When Mg2SnBr6 (#162) is calculated with DFT-r2SCAN, the r2SCAN E_g w/o SOC is 3.17 eV.

When Sc3Pt3Zn (#63) is calculated with DFT-r2SCAN, the unscreened Drude plasma frequency ħω_p is 3.48 eV, the lowest unscreened intraband plasma energy over electric-field directions is 2.04 eV, the lowest plasmon energy is 12.43 eV, the plasmonic quality factor −ε_1/ε_2 at 633 nm is 0.29, the α_s (opaque sample) is 41 % and the visible light transmittance of a 10 nm film is 33 %.

We ran DFT-r2SCAN on KMnAlH6 (#187) and found that its total magnetic moment per atom is 0.00 μ_B/atom.

We ran r²SCAN+U on Ra2CrF6 (Cmce) and found that its Curie temperature (Tc) is 37 K, its T_ord (mean field) is 88 K, its Θ_CW is 88 K and its energy span of the magnon dispersion is 23 meV.

We ran DFT-r2SCAN on Sr6Ag16N (#229) and found that its ΔE_f is -0.28 eV/atom.

We ran DFT-r2SCAN on MgPtZn2 (#139) and found that its DOS at E_F with SOC is 0.21 per eV per atom and its cohesion energy calculated with SO coupling is 2.98 eV/atom.

When Nb2PdGa3 (#194) is calculated with DFT-r2SCAN, the 11 component of the elastic stiffness tensor in Voigt notation is 282 GPa, the 12 component of the elastic stiffness tensor in Voigt notation is 106 GPa, the 13 component of the elastic stiffness tensor in Voigt notation is 117 GPa, the 33 component of the elastic stiffness tensor in Voigt notation is 331 GPa and the 44 component of the elastic stiffness tensor in Voigt notation is 88.6 GPa.

When ordered Mg0.75Zn0.25Se (#215) is calculated with r²SCAN+rVV10, the ⟨V_Bader⟩(Mg) is 6.7 Å^3, the ⟨V_Bader⟩(Zn) is 14.9 Å^3 and the ⟨V_Bader⟩(Se) is 41.5 Å^3.

We ran DFT-r2SCAN on Ba6SnGe2 (#71) and found that its electron occupation of the 5p subshell per barium atom is 6.0, its band center ε_5p − E_VBM of occupied Ba states is -14.12 eV, its electron occupation of the 5s subshell per tin atom is 1.8, its band center ε_5s − E_VBM of occupied Sn states is -6.15 eV, its electron occupation of the 5p subshell per tin atom is 4.3 and its band center ε_5p − E_VBM of occupied Sn states is -0.77 eV.

We ran DFT-r2SCAN on YCuIn3 (#107) (remark: metallic, and in good metals electrons carry most of the heat) and found that its electronic thermal conductivity κ_e at 300 K estimated using the Wiedemann-Franz law is 39 W/m·K, its bulk modulus divided by modulus of rigidity is 2.02, its speed of longitudinal sound waves is 4.09 km s⁻¹, its transverse speed of sound is 2.24 km s⁻¹, its average sound velocity is 2.49 km s⁻¹, its characteristic Debye temperature Θ is 263 K and its lower limit of lattice thermal conductivity is 0.60 W/m·K.

We ran DFT-r2SCAN on ScAgAu2 (Pmmn) and found that its bulk elastic modulus is 120 GPa.

When SrAg2TiF8 (#10) is calculated with DFT-r2SCAN, the DOS effective mass m_d* of the conduction band is 5.6 m_e, the N_C (300 K) is 3.3e+20 cm^-3, the E_CB2 − E_CB1 is 0.16 eV, the hole mass is 9.4 m_e, the valence-band density-of-states effective mass is 13 m_e and the VB effective density of states at 300 K is 1.1e+21 cm^-3.